Within DFT-HSE06, Hg1 Se2 Te4 Zn5 (space group P3) (remark: doubtful: it includes the strain energy of another functional's geometry) is found to have a ΔH_f of -0.60 eV atom⁻¹. Ga1 Mg1 Zn1 (space group C2/m) was studied in DFT-PBEsol, where its ΔH_f equals -0.12 eV atom⁻¹.